Calculated properties

tetragonal Ge3 Ti4 V1 (101) surface in I4/mcm, tetragonal, film thickness 8.8 Å
functional: hybrid DFT (HSE06)
remark: doubtful: it includes the strain energy of another functional's geometry
surface formation energy: 2.1 J m⁻²